* CoPS3 (No. 12): DFT-r2SCAN total magnetic moment per atom 0.00 μ_B/atom
* AlI3 (P21/c): r²SCAN+rVV10 total magnetic moment per atom 0.00 μ_B/atom
* CsBeH3 (No. 59): r²SCAN+rVV10 volume 16.9 Å³ per atom
* Zr2SnC MAX phase: DFT-r2SCAN total magnetic moment per atom 0.00 μ_B/atom
* MgAg2In (Fm-3m): phonons alone in r²SCAN, at 300 K electron mean free path λ at 300 K (r2SCAN) 21.7 nm
* Ca5P8 (C2/m): r²SCAN, of the electrons alone, at long wavelengths double refraction 0.079, refractive index (RI) 2.902
* BeAl2S4 (I-4): DFT-r2SCAN (remark: without LO-TO splitting) maximum zone-center phonon frequency (no LO-TO splitting) 545 1/cm
* SrPt2Zn2 (I4/mmm): DFT-r2SCAN volume 19.7 Å³ per atom
* BaPdSn3 (I4mm): DFT-r2SCAN total magnetic moment per atom 0.00 μ_B/atom
* MoO3·H2O (Ama2): r²SCAN+D4 total magnetic moment per atom 0.00 μ_B/atom
* CaBiI (P21/m): optB88-vdW calculated Eg 0.00 eV
* CsK4SbTe (No. 123): r²SCAN+rVV10 total magnetic moment per atom 0.00 μ_B/atom
* LiPdAlSi (No. 216): DFT-r2SCAN ρ 5.14 g cm⁻³, decomposition energy ΔEd (compound minus competing phases) 145 meV/atom, atomisation energy per atom 3.91 eV/atom, electronic DOS g(EF) 0.21 per eV per atom
* AcH2 (No. 225): DFT-r2SCAN total magnetic moment per atom 0.00 μ_B/atom
* SrCdSn (Pnma): DFT-r2SCAN photon-energy span of the hyperbolic band 0.00 eV, chroma √(a*² + b*²) 3, CIELAB L* 81, colour coordinate a* -3, color coordinate b* 0.00, minimum principal-axis plasma energy ħω_p,min 1.27 eV
* Mg2GeS2Cl2 (No. 11): DFT-r2SCAN volume 23.9 Å³ per atom